Computed values

orthorhombic zinc beryllium sulfide (Zn₃BeS₄) (Pmm2, no. 25); r2SCAN, averaged at 300 K; mean hole mass: 0.67 mₑ
tetragonal intermetallic KHgBi (P4/nmm, no. 129); r2SCAN+rVV10; volume: 33 Å³/atom
TlSe-type In₀.₅Ga₀.₅Se (I4/mcm, no. 140); rev-vdW-DF2; density: 5.54 g/cm³; energy above competing phases: 30 meV/atom; states at Fermi level: 0.05 per eV per atom
NaMoO3 (Pm-3m); DFT (r2SCAN); formation energy: -2.2 eV/atom